Computed values

At the DD-r²SCANH level, a neutral vacant selenium site (site 2 of 2) in Cd4Se3Te (space group Amm2) (periodic cell with 32 atoms) shows a calculated widest gap near the Fermi level of 1.966 eV and a calculated gap between filled and empty levels of 1.966 eV. According to HSEsol, Pb5STe4 (11-20) (space group R-3m) (9.0 Å thick layer) has a calculated smallest direct gap of 1.573 eV.